Calculated properties

Crystal & Space group & System & Method & Remark & Result \\
\hline
delafossite AgAlO2 & R-3m & at 600 K & r²SCAN & - & lattice thermal conductivity 18 W/m·K; κ$_{lat}$ without phonon-isotope scattering 18 W/m·K; lattice thermal conductivity κ$_L$ for 100 nm grains 14 W/m·K; lattice thermal diffusivity 5.2 mm²/s; C$_V$/V 3.45 MJ/(m³ K); anharmonic linewidth/frequency (heat-capacity-weighted, %) 2.1 \\
Sb1 Se3 Si1 & No. 148 & - & r²SCAN and r²SCAN+rVV10 & - & electronic dielectric constant 11.1; ionic permittivity 19.0; index of refraction (n) 3.33; optical birefringence 0.885; reflectance in the transparent region below the gap 0.290; α$_{el}$ 24.3 Å³ per formula unit \\
Ag3 Cl1 Cr1 O4 & No. 129 & free carriers (electrons) & r²SCAN+SOC & The undoped crystal's own electrons and holes change the coefficient by 10 μV/K or more up to 10¹⁸ per cm³ at 900 K, and the second set's often at heavier doping and lower temperature too. Those values hang on the gap, and on giving electrons and holes the same relaxation time. r2SCAN usually makes a gap too narrow. HSE06 gives these bands a gap of 2.25 eV & Seebeck coefficient (1e+18 cm⁻³ doping, 300 K) -619 μV K⁻¹; Seebeck coefficient (1e+19 cm⁻³ doping, 300 K) -422 μV K⁻¹; Seebeck coefficient (1e+20 cm⁻³ doping, 300 K) -234 μV K⁻¹; Seebeck coefficient (1e+21 cm⁻³ doping, 300 K) -88 μV K⁻¹ \\
brannerite-type MgV$_2$O$_6$ & No. 12 & - & r²SCAN & - & average self-force constant of Mg 117 N/m; average self-force constant of V 658 N/m; average self-force constant of O 260 N/m \\